Simulation summary

1. Ti4CoPd (space group Cmmm): DFT (r2SCAN) ΔH_f -0.3 eV atom⁻¹
2. tetragonal InTe (space group I4/mcm): LAK (remark: doubtful: it includes the strain energy of another functional's geometry) ΔH_f -0.4 eV atom⁻¹ [measured: formation enthalpy = -17.2 kcal/mol (298 K)]
3. Lu2ScInGaN5 (space group Imm2): hybrid DFT (HSE06) ΔH_f -1.1 eV atom⁻¹
4. Bi3SbSe3Te3 (space group R3m, no. 160): optPBE-vdW ΔH_f -0.3 eV atom⁻¹
5. NiYZn4 (space group P-6m2, no. 187): AM05 (remark: doubtful: it includes the strain energy of another functional's geometry) ΔH_f -0.3 eV atom⁻¹
6. F6HfTa (space group Fm-3m, no. 225): DFT-PBEsol (remark: doubtful: a missing or small moment may come from starting with too little spin, or none) ΔH_f -2.8 eV atom⁻¹
7. MgO3Pt (space group Cmcm, no. 63): DFT (r2SCAN) ΔH_f -1.5 eV atom⁻¹
8. Ca4S5Sr2Te (space group C2, no. 5): r2SCAN+D3(BJ) (remark: doubtful: it includes the strain energy of another functional's geometry) ΔH_f -2.4 eV atom⁻¹